Calculated properties

* CaIn6Sn [P4/mmm], Mg substituting for In (site 1 of 2), 1 in 24: r2SCAN+D3(BJ) substitutional energy -0.02 eV
* 4Hb-TaSe2, gold-on-tantalum substitution (Au(Ta)) (site 2 of 2), 1 in 12: r2SCAN meta-GGA (remark: doubtful: it includes the strain energy of another functional's geometry) substitutional energy 4.01 eV
* Sc-Fe-Ga compound ScFe4Ga [No. 216], hafnium-on-scandium substitution (Hf(Sc)), 1 in 4: HSE06 hybrid DFT (remark: doubtful: it includes the strain energy of another functional's geometry) substitutional energy 0.18 eV
* Cd7Se2Te5 [No. 160], mercury-on-cadmium substitution (Hg(Cd)) (site 4 of 7), 1 in 21: MS1 (remark: doubtful: it includes the strain energy of another functional's geometry) substitutional energy 0.72 eV
* lanthanum zinc oxide La2ZnO4 [No. 2], selenium-on-oxygen substitution (Se(O)) (site 4 of 4), 1 in 16: WC (remark: doubtful: it includes the strain energy of another functional's geometry) substitutional energy 2.59 eV
* indium sulfide In5S7 [No. 12], tellurium-on-sulfur substitution (Te(S)) (site 3 of 4), 1 in 21: MS1 (remark: doubtful: it includes the strain energy of another functional's geometry) substitutional energy 0.77 eV
* magnesium titanium iridium boride Mg2TiIr5B2 [No. 127], silver-on-iridium substitution (Ag(Ir)) (4-fold site), 1 in 20: r2SCAN meta-GGA substitutional energy 2.38 eV
* rubidium iron telluride RbFe2Te3 [No. 20], cobalt-on-iron substitution (Co(Fe)), 1 in 8: HSE06 hybrid DFT (remark: doubtful: it includes the strain energy of another functional's geometry) substitutional energy -0.49 eV
* lanthanum iridium tin germanide LaIr2SnGe [No. 129], aluminum-on-germanium substitution (Al(Ge)), 1 in 8: r2SCAN+SOC (remark: doubtful: it includes the strain energy of another functional's geometry) substitutional energy -0.20 eV
* Sc-Hf-Pd compound Sc3HfPd4 [No. 166], tungsten-on-hafnium substitution (W(Hf)), 1 in 4: HSE06 hybrid DFT (remark: doubtful) substitutional energy 3.37 eV
* thortveitite (Sc2Si2O7), iridium-on-silicon substitution (Ir(Si)), 1 in 8: mBEEF (remark: doubtful: it includes the strain energy of another functional's geometry) substitutional energy 9.41 eV
* D024 TiPd3 [P63/mmc], Nb substituting for Ti (site 1 of 2), 1 in 12: r2SCAN meta-GGA substitutional energy 1.06 eV
* Li3AlGa2O6 [C2/m], Ni substituting for Li (site 2 of 2), 1 in 12: GGA-PBEsol substitutional energy 4.82 eV
* hafnium titanium niobium silicide Hf2TiNbSi8 [No. 6], zirconium-on-hafnium substitution (Zr(Hf)) (site 1 of 2), 1 in 4: r2SCAN+SOC (remark: doubtful: it includes the strain energy of another functional's geometry) substitutional energy -0.30 eV
* Ni5AsTe2, Bi substituting for As in a sheet, 1 in 4: MS-PBEl (remark: doubtful: it includes the strain energy of another functional's geometry) substitutional energy 0.90 eV
* USeO5 [No. 11], nitrogen-on-oxygen substitution (N(O)) (site 1 of 3), 1 in 20: mBEEF (remark: doubtful: it includes the strain energy of another functional's geometry) substitutional energy 4.54 eV